{"formula": "wurtzite GaN", "sg": "P63mc", "case": "Sr on Ga's site, net spin 1 μB at charge 0 and 0 μB at charge -1", "xc": "HISS + one-dimensional multiphonon theory with HSE06 coupling", "remark": "from an extrapolated curve; near or past the s-wave limit, so it only shows fast capture; such values missed their lab check badly, and real capture can be far faster", "σ_p(T = 300 K) for direct multiphonon capture of a hole at a defect of charge -1 [cm²]": 2.3e-14}
{"formula": "m-hafnium oxide", "case": "iron at the hafnium position, net spin 4 μB at charge 0 and 5 μB at charge -1", "xc": "DD-r2SCAN + one-dimensional multiphonon theory with HSE06 coupling", "remark": "the spin is unsure; the host also self-traps holes; from an extrapolated curve; near or past the s-wave limit, so it only shows fast capture; such values missed their lab check badly, and real capture can be far faster", "σ_p(T = 300 K) for direct multiphonon capture of a hole at a defect of charge -1 [cm²]": 4.4e-14}